HSE gives Ag5Si2Te7 (space group #9) a computed E_g of 0.00 eV.
r²SCAN+rVV10 gives CoRb2Te2 (space group #72) a computed E_g of 1.47 eV.